First-principles data

Within DFT-LDA, a V_Au⁰ center in Ti₅Au₂Al (I4/mmm) (32-atom supercell) is found to have a density of states N(E) averaged over approximately EF ± 0.4 eV of 1.140 states/eV per atom. A Hf_Zr center (next to 3 Si and 4 Zn) in Zr₂ZnSi (C2) (site fraction 1/14) was studied in HSE, where its energy of substitution equals 0.20 eV. An Al_Si center in CaPd₂GeSi (I4mm) (site fraction 1/5) was studied in r²SCAN, where its density of states N(E) averaged over approximately EF ± 0.4 eV equals 0.490 states/eV per atom. Within HSE, an Au_Cd center (site 2 of 2) in Cd₅HgSe₆ (P31m) (site fraction 1/15) (remark: doubtful) is found to have a total spin moment ms of the cell of 0.992 μB. a (010)-oriented KBr₂ surface (C2/m) (t_film = 7.4 Å) was studied in r²SCAN, where its EA equals 3.81 eV. Within GGA-PBEsol, a (100)-oriented ordered Ga₀.₄Al₀.₆As₀.₆Sb₀.₄ surface (I4̄m2) (t_film = 6.2 Å) is found to have a vacuum work function of 4.91 eV. A V_Al⁰ center (site 2 of 3) in In₄Al₃P₇ (R3m) (42-atom supercell) was studied in r²SCAN (remark: doubtful: the moment doesn't fit the electron count, so bands are partly filled on this k-mesh), where its total spin moment ms of the cell equals 0.875 μB and its maximum atom-resolved spin moment equals 0.094 μB. Within HSE06+D3(BJ), a 2D sheet of ordered Zr₀.₇₅Ti₀.₂₅Se₀.₅Te₁.₅ (P2/m) (2-layer) is found to have a vacuum work function of 4.94 eV.